{"formula": "Sc3PtGa5", "sg": "P-62m", "case": "neutral vacancy on the Sc sublattice (VSc), 27-atom host supercell", "xc": "DFT (PBEsol)", "electronic DOS in a window of about ±0.4 eV centered on the Fermi energy [states/eV per atom]": 0.369}
{"formula": "Y6In5Ga", "sg": "Cmmm", "xc": "r2SCAN meta-GGA", "electronic DOS in a window of about ±0.4 eV centered on the Fermi energy [states/eV per atom]": 0.532}
{"formula": "TaW3Se5Te3", "sg": "Pm", "case": "neutral vacancy on the Te sublattice (VTe) (next to 3 W), 24-atom host supercell", "xc": "rVV10", "electronic DOS in a window of about ±0.4 eV centered on the Fermi energy [states/eV per atom]": 0.397}
{"formula": "copper aluminate", "sg": "Fddd", "case": "Ge at the Cu position (GeCu), substituted fraction x = 1/4", "xc": "HSEsol", "remark": "doubtful: the cells may differ in a second way, such as a distortion that only some of them made, so their differences needn't come from the stated change", "electronic DOS in a window of about ±0.4 eV centered on the Fermi energy [states/eV per atom]": 0.087}
{"formula": "ZrNiCuAl", "sg": "P-6m2", "case": "Hf substituting for Zr (8-fold site), 1 in 8", "xc": "r²SCAN+SOC", "electronic DOS in a window of about ±0.4 eV centered on the Fermi energy [states/eV per atom]": 0.518}
{"formula": "Pt4InP", "sg": "P4/mmm", "case": "neutral In vacancy, 24-atom cell", "xc": "r2SCAN meta-GGA", "electronic DOS in a window of about ±0.4 eV centered on the Fermi energy [states/eV per atom]": 0.357}
{"formula": "MgPd2Ga", "sg": "P4/mmm", "case": "neutral H at an interstitial site (H_i), 32-atom host supercell", "xc": "HSE06 hybrid DFT", "electronic DOS in a window of about ±0.4 eV centered on the Fermi energy [states/eV per atom]": 0.270}
{"formula": "L11 PtCu", "case": "In at the Pt position (InPt), substituted fraction x = 1/16", "xc": "DFT (PBEsol)", "electronic DOS in a window of about ±0.4 eV centered on the Fermi energy [states/eV per atom]": 0.504}
{"formula": "Hf5ZrCo4", "sg": "P4/mmm", "xc": "r2SCAN meta-GGA", "electronic DOS in a window of about ±0.4 eV centered on the Fermi energy [states/eV per atom]": 0.598, "near-EF spin polarization [%]": 29.81, "largest local spin magnetic moment μ_spin [Bohr magnetons]": 1.338}
{"formula": "HfWN2", "sg": "P-6", "xc": "BEEF-vdW", "electronic DOS in a window of about ±0.4 eV centered on the Fermi energy [states/eV per atom]": 0.175}
{"formula": "Hf2GaAl3", "sg": "R-3m", "case": "Sc at the Hf position (ScHf), substituted fraction x = 1/8", "xc": "DFT (PBEsol)", "electronic DOS in a window of about ±0.4 eV centered on the Fermi energy [states/eV per atom]": 0.367}
{"formula": "ScZrRh2", "sg": "Fm-3m", "case": "In substituting for Zr, 1 in 8", "xc": "DFT (PBEsol)", "remark": "doubtful: the average over energy may be far from the value at the Fermi level itself, and can even change the other way", "electronic DOS in a window of about ±0.4 eV centered on the Fermi energy [states/eV per atom]": 0.729}